First-principles data

* AlIn5P6 (C2), substitutional tin on the phosphorus site (SnP) (site 3 of 3), 1 in every 18 substituted: r2SCAN+SOC (remark: doubtful: it includes the strain energy of another functional's geometry) substitution energy E_sub 2.23 eV
* ordered MoSSe0.5Te0.5 (P-6m2), substitutional bromine on the selenium site (BrSe), 1 in every 6 substituted: rVV10 (remark: doubtful) substitution energy E_sub 0.87 eV